r²SCAN+rVV10 run on Y-substituted Pbca HfO2 (antipolar orthorhombic), Y/(all cations) = 6.25%, compensating O vacancy site fraction = 1.56%, coherent with the (001) plane of the polar phase at +2% biaxial strain, in its own most stable orientation, one SQS supercell (Hf30Y2O63) finished: mean qB(Y) = 2.26 e, mean qB(Hf) = 2.73 e, mean qB(O) = -1.37 e